Computed values

Q: What does r2SCAN give for an O atom (bonded to 1 In and 2 Zn; 3.31 Å from the defect) at an O vacancy (charge +2; the missing O was bonded to 2 Ga and 2 Zn; nearest metals Zn at 2.1 Å, Ga at 2.3 Å, Ga at 2.4 Å, Zn at 2.4 Å and Ga at 2.9 Å) in amorphous InGaZnO4 of low density (5.53 g/cm³) (remark: such values missed their lab check; a learned potential made the glass)?
A: The C_Q(¹⁷O) is 5.33 MHz and the EFG asymmetry parameter η is 0.65.